ωB97M-V/SMD//B3LYP-D4 gives the aqueous oxidation of the Si-Si bond of SiH(SiH3)2-SiH3 (a cluster model of silicon) by H2O2 with F⁻ (3 further explicit waters, etchant at 1 mol/L, its parts already together, multistep oxidation) (remark: this method missed its lab check; in ωB97M-V/SMD it lies below a neighboring minimum, so is no barrier from that side) a G(TS1) − ΣG(isolated reactants) at 25 °C (Si–O bond formation and 2 H transfers) of 70.9 kJ/mol.